{"compound": "FeCoPtNi", "space_group": "Pmmm", "system": "-2.4% biaxial strain in the (010) plane", "method": "GGA-PBEsol", "calculated bandgap energy [eV]": 0.00}
{"compound": "rock-salt tantalum monocarbide", "space_group": "Fm3̄m", "system": "+1% uniaxial strain along [111]", "method": "LDA", "average DOS within approximately ±0.2 eV of the Fermi level [states/eV per atom]": 0.327, "Fermi-surface average of vF [10⁵ m/s]": 9.251}
{"compound": "ordered Sc₀.₈₇₅In₀.₁₂₅N", "space_group": "P2/m", "system": "+3% biaxial strain in the (001) plane", "method": "GGA-PBE", "remark": "doubtful: the gap is so narrow that the bands may be inverted", "hole eff. mass (directional harmonic avg.) [m_e]": 0.416}
{"compound": "Sn₂GeSiO₈", "space_group": "Cmmm", "system": "-1.5% biaxial strain in the (010) plane", "method": "rigid-ion Morse (force field)", "mean atomic volume [Å³ per atom]": 10.1}
{"compound": "2H-copper scandium oxide", "space_group": "P6₃/mmc", "system": "-3% biaxial strain in the (0001) plane", "method": "GGA-PBE", "remark": "doubtful", "hole eff. mass (directional harmonic avg.) [m_e]": 1.750}
{"compound": "ordered Al₀.₂₅Ga₀.₇₅Sb", "space_group": "P3m1", "system": "at 6 GPa", "method": "r2SCAN0", "calculated smallest valence-to-conduction band gap at the same k-point [eV]": 1.918}
{"compound": "Sc2YN3", "space_group": "P-3m1", "method": "GGA-PBE", "remark": "doubtful: it includes the strain energy of another functional's geometry", "formation energy from the elements [eV per atom]": -1.80}
{"compound": "BeNi", "space_group": "Pm3̄m", "system": "+1.6% biaxial strain in the (001) plane, other dimensions held", "method": "GGA-PBEsol", "average DOS within approximately ±0.2 eV of the Fermi level [states/eV per atom]": 0.480, "Fermi-surface average of vF [10⁵ m/s]": 4.623, "energy difference ΔE with respect to the unstrained lattice [meV per atom]": 5.094, "average in-plane stress (σxx + σyy)/2 (tensile > 0) [GPa]": 6.136}